Simulation summary

Compound; Symmetry; System; Functional; Remark; Surface energy γ [J/m^2]
LiSrCd4 (10-10) surface; P-6m2, hexagonal; -; r2SCAN; -; 0.6
NiGaSn (331) surface; F-43m, cubic; without spin polarization; r2SCAN; -; 1.1
Sr5Ge2N6 (110) surface; C2/c, monoclinic; -; r2SCAN; -; 0.9
Tm2Te5 (010) surface; Cmcm, orthorhombic; -; r2SCAN+rVV10; -; 0.2
CeRh2Si; Cmcm; (150) surface; r2SCAN; -; 1.5
MgCdSi2P4 (103) surface; I-4, tetragonal; -; r2SCAN; may be polar; 1.0
NaZn4Sb3 (10-12) surface; P63/mmc, hexagonal; -; r2SCAN+rVV10; -; 0.5
Ti3Si; P42/n; (231) surface; PBEsol; -; 2.3
Nb3Al2 (101) surface; P4/mbm, tetragonal; -; r2SCAN; -; 2.5
V3Ga2N (111) surface; P4132, cubic; -; r2SCAN; -; 2.0
YBi3S6 (10-1) surface; P21/m, monoclinic; -; r2SCAN+rVV10; -; 0.4
LaHo3S6 (100) surface; P21/m, monoclinic; -; r2SCAN; -; 0.8
Sc8RuAg2 (100) surface; C2/m, monoclinic; -; r2SCAN; -; 1.4
ThGeS (001) surface; I4/mmm, tetragonal; -; r2SCAN; -; 0.6
FeCo2 (102) surface; P4/mmm, tetragonal; -; r2SCAN; -; 2.7
ScGa3N4; Cm; (010) surface; r2SCAN; -; 1.6